DFT results

DFT-HSE06 gives a substitutional S impurity at the Ge site in zinc-blende GeSi (ordered model, neutral) (remark: rough, as its electronic state depends on the k-points) a shortest S–Si distance around S (×4) of 2.46 Å.